Simulation summary

According to HSE06 hybrid DFT, a random alloy of V1.5Ti1.5O5 in C2/c has a computed electronic band gap of 0.78 eV.

According to r2SCAN meta-GGA, a tetragonal TiVN2(001) slab in No. 123 (top layer TiN, then VN) has a vacuum work function of 2.75 eV.

According to r2SCAN with HSE06 band edges, a Mo-for-As substitution (MoAs) in trigonal SrAs2O6 in No. 162 (at the defect's most favorable μ limit) has a defect formation enthalpy with the Fermi energy at midgap of 1.09 eV.

According to r2SCAN meta-GGA, a tetragonal ZrCr2(001) slab in No. 141 (top layer Zr, then 2 Cr and, on the other side, top layer 2 Cr, then Zr) has an average surface formation energy of 1.96 J/m² and a half the trace of the mean surface stress tensor (tensile positive) of -0.4 N/m.

According to HSE06 hybrid DFT, an orthorhombic SrBi2Ta2O9(010) slab in No. 41 (top layer half a plane of O, then Ta, from the bulk band edges) has an E_vac − E_VBM of 9.43 eV.

At the r2SCAN+U level, a tetragonal Mg4VO5(110) slab in No. 87 (top layer half a plane of VO, then MgO, from the bulk band edges) shows an electron affinity (EA) of 0.10 eV.

At the r2SCAN+rVV10 level, an orthorhombic Nb3SiTe6(010) slab in No. 62 (top layer 3 Te, then Nb3Si) shows a vacuum work function of 4.97 eV.

At the HSE06 hybrid DFT level, the (001) surface of BaTe2 in Pnma (ending in Te over Te, from the bulk band edges) shows an electron affinity (EA) of 4.59 eV.

At the r2SCAN with HSE06 band edges level, interstitial Sc in YSc3Se6 in P21/m (in the growth that favours it most) (remark: further charges may be stable) shows a formation energy E_f of the defect with charge +3 for a Fermi level at the top of the valence band of -2.75 eV and a formation energy E_f of the defect with charge +2 for a Fermi level at the top of the valence band of -1.91 eV.

According to r2SCAN with HSE06 band edges, a Si-for-Ga substitution (SiGa) in CuAu-ordered Ga2AsP (at the defect's most favorable μ limit) has a defect formation enthalpy with the Fermi energy at midgap of 0.42 eV.

At the r2SCAN meta-GGA level, the (10-11) surface of MgZr2N in R-3m (ending in half a plane of Mg over Zr) shows a specific surface energy of 1.72 J/m².

At the r2SCAN with HSE06 band edges level, Ni on Y's site in beta-Y2Si2O7 in C2/m shows an ε(+/0) − E_v of 0.86 eV, an E_c − ε(+/0) of 5.74 eV, an ε(0/-) − E_v of 1.55 eV, an E_c − ε(0/-) of 5.05 eV, an ε(-/2-) − E_v of 5.51 eV and an E_c − ε(-/2-) of 1.08 eV.